Simulation summary

compound, case, method, remark, distance from the attacked Si to the molecule's S [Å]
hydrogenated amorphous silicon (a-Si:H) containing 10% hydrogen (H12Si108 supercell), "reaction Si-H + H2S → Si-SH + H2 of one molecule with one Si-H bond, at one 1.49 Å bond picked as typical, with the attacked Si bonded to 2 H and 2 Si, and the leaving H to 1 Si, in the product", r²SCAN+rVV10, a learned potential made the glass, 2.15